DFT results

[r2SCAN+rVV10] amorphous InGaZnO4 with a surface OH density of 6.9 nm⁻², surface O atom (bonded to Ga, and to Sn of the adsorbate; 0.7 Å above the adsorbate-free surface's top heavy atom) beside the adsorbed product of the step O-H* + O-Sn(NMe2)3* → (O)2Sn(NMe2)2* + HNMe2 (earlier: Sn(NMe2)4 binds at O-H and loses NMe2 as HNMe2), adsorbed at a surface density of 0.86 × 10¹⁴ per cm² (remark: one small patch, and a learned potential made the glass; the surface is metastable, as it has a lower form; the product may have lower forms): bond length O-Ga = 1.80 Å, bond length O-Sn (to the adsorbate) = 2.01 Å